{"formula": "GaAlFe2La4C2", "sg": "I4/mmm", "xc": "r2SCAN", "remark": "doubtful: the cell and its end members may not have kept one structure", "formation energy referenced to the P4/mmm phases of La2FeGaC and La2FeAlC [meV atom⁻¹]": 1.295}